When La,Mo-codoped polar orthorhombic ZrO₂ (Pca2₁) with 6.25% La and 3.12% Mo on the cation sites (stress-free, Zr₂₉La₂MoO₆₄ SQS supercell, one configuration) is calculated with DFT (PBEsol), the mean strain-clamped static permittivity, electronic plus ionic is 29.7, the static dielectric tensor component ε_11 at fixed strain, with 1 along the long axis a is 24.4, the constant-strain static dielectric constant, b-axis component is 32.9 and the static dielectric constant along the polar c axis at fixed strain is 31.9.
When Ruddlesden-Popper Ca2TiO4 ((001) film at -2% biaxial strain, space group Pbca, the ideal Ruddlesden-Popper cell's axes a ≤ b, single domain at 0 K and fixed strain) is calculated with DFT-LDA (remark: the same calculation in r2SCAN+rVV10 missed its lab check), the average static permittivity ⟨ε_s⟩ is 44.8, the static ε_r perpendicular to the film surface is 18.6, the static relative permittivity along the a axis is 58.0, the static κ along the b axis is 58.0 and the ε_c(0) is 18.6.